vdW-DF2 gives RuTa3O8 (R-3) an enthalpy of formation of -2.58 eV atom⁻¹.
DFT-LDA gives ZrIr₃B₂ (P6/mmm, No. 191) (remark: doubtful: it includes the strain energy of another functional's geometry) an enthalpy of formation of -0.62 eV atom⁻¹.